First-principles data

quartz (silica) (space group P3221, No. 154), sulfur–boron defect pair (SO–BSi), charge -1, C1 symmetry, local vibrational mode: the highest of 2, in a phonon gap by PBEsol at r2SCAN's lattice (remark: its lab check passed, but had no case like this) => harmonic vibrational frequency 914 cm^-1
hydroxylated α-Al2O3(0001), with 15.3 bridging OH per nm², band of the O-H stretch of OH bonded to two Al (the higher in wavenumber of 2 such; 2 modes per cell) at the reacting site before the step O-H* + Hf(OMe)4 → O-Hf(OMe)3* + MeOH, 1.4 nm² cell by r2SCAN+rVV10 (remark: such values missed their lab check in r2SCAN+rVV10) => intensity-weighted band centre (harmonic) 3864 cm^-1, ν_anh (Morse estimate) 3678 cm^-1, ν̃_harm with H replaced by ²H 2813 cm^-1
β-Si3N4(0001) surface terminated with 6.0 NH2 and 6.0 NH per nm², band of the rock of CH3 bonded to O (mixed with the bend of NH bonded to two Si; 7 modes per cell) at the reacting site after the step N-H* + Hf(OMe)4 → N-Hf(OMe)3* + MeOH, simulation cell of 1.5 nm² by PBEsol (remark: such values missed their lab check in r2SCAN+rVV10; the product may have lower forms) => intensity-weighted band centre (harmonic) 1136 cm^-1
hexagonal lanthana (space group P-3m1, No. 164), hydrogen–hydrogen defect pair (H_i–H_i), charge +2, at a 4-fold site of O, C1 but nearly Cs symmetry, local vibrational mode: the 3rd highest of 6, a bend or wag of H across its bond to O by HSE06 at r2SCAN's lattice => harmonic vibrational frequency 1194 cm^-1
H-terminated Si(111) (one H per surface Si atom), band of the antisymmetric deformation of CH3 bonded to C (mixed with the scissor of CH2 bonded to C and N; 7 modes per cell) at the reacting site after the step Si-H* + Hf(NEtMe)4 → Si-Hf(NEtMe)3* + HNEtMe, simulation cell of 1.2 nm² by r2SCAN+rVV10 (remark: the product may have lower forms) => intensity-weighted band centre (harmonic) 1473 cm^-1, ν̃_harm with H replaced by ²H 1062 cm^-1
gaseous La(NH2)⁺, doublet, cation of: amidolanthanum by ωB97X-D3(BJ) => harm. freq. (mode 1/6, ascending) 346 cm^-1, harm. freq. (mode 2/6, ascending) 578 cm^-1, harm. freq. (mode 3/6, ascending) 580 cm^-1, harm. freq. (mode 4/6, ascending) 1532 cm^-1, harm. freq. (mode 5/6, ascending) 3517 cm^-1, harm. freq. (mode 6/6, ascending) 3604 cm^-1
gaseous P(OH)⁻, doublet, anion of: hydroxophosphorus by ωB97X-D3(BJ) => harm. freq. (mode 1/3, ascending) 695 cm^-1, harm. freq. (mode 2/3, ascending) 993 cm^-1, harm. freq. (mode 3/3, ascending) 3903 cm^-1
4H-SiC (space group P63mc), interstitial N next to interstitial O, 4H polytype, charge -1, Cs symmetry, local vibrational mode: the 4th highest of 5, mostly of atoms other than the defect's N and O by r2SCAN (remark: may lie within the host's longitudinal optical band) => harmonic vibrational frequency 1004 cm^-1, harmonic frequency with ¹³C replacing one ¹²C atom 1.42 Å from the defect's N 975 cm^-1
2H-aluminum nitride, hydrogen–zinc defect pair (H_i–Zn_Al), charge 0, C3v symmetry, local vibrational mode: the only one, mainly a stretch of N-H by HSE06 at r2SCAN's lattice => harmonic vibrational frequency 3605 cm^-1
monoclinic hafnia, hydrogen–hydrogen defect pair (H_i–H_i), charge 0, C1 symmetry, local vibrational mode: the 3rd highest of 4, a rattling of H2 mixed with its rotation, which is far from harmonic by r2SCAN => harmonic vibrational frequency 1073 cm^-1
gaseous MnO2F, name: fluorodioxomanganese by ωB97X-D3(BJ) (remark: a ground state's spin is unsure) => harm. freq. (mode 1/6, ascending) 148 cm^-1, harm. freq. (mode 2/6, ascending) 231 cm^-1, harm. freq. (mode 3/6, ascending) 347 cm^-1, harm. freq. (mode 4/6, ascending) 732 cm^-1, harm. freq. (mode 5/6, ascending) 1083 cm^-1, harm. freq. (mode 6/6, ascending) 1131 cm^-1
hydroxylated bixbyite-type In2O3(111) (3.4 bridging OH nm⁻²), band of the bend of OH bonded to two In (one mode per cell) at the reacting site before the step O-H* + MoO2Cl2 → O-MoO2Cl* + HCl, simulation cell of 1.8 nm² by PBEsol (remark: such values missed their lab check in r2SCAN+rVV10) => harmonic frequency 750 cm^-1